When conduction electrons in calcium cyanamide [R$\bar{3}$m] is calculated with HSE06 with spin–orbit coupling, the maximum PF/τ at room temperature with a Seebeck coefficient of at least 100 μV/K in magnitude is 3.5 ×10¹⁰ W/(m K² s) and the maximum PF/τ at 600 K with a Seebeck coefficient of at least 100 μV/K in magnitude is 9.7 ×10¹⁰ W/(m K² s).
We ran r2SCAN with spin–orbit coupling on electrons in marcasite-type RuSb2 [Pnnm] (remark: The undoped crystal's own electrons and holes change the coefficient by 10 μV/K or more up to 10¹⁹ per cm³ at 300 K, up to 10²⁰ at 600 K and up to 10²⁰ at 900 K, and the second set's often at heavier doping and lower temperature too. Those values, of which some even have their sign reversed, hang on the gap, and on giving electrons and holes the same relaxation time. HSE06 gives these bands a gap of 0.52 eV) and found that its maximum PF/τ at 600 K with a Seebeck coefficient of at least 100 μV/K in magnitude is 25 ×10¹⁰ W/(m K² s).